Calculated properties

AuCu3-type YSn3 (Pm-3m) by optB88-vdW -> volume 26 Å³/atom
Au3Ag4In5 (Cm), -0.75% biaxial strain in the (010) plane by GGA-PBEsol -> volume 20 Å³/atom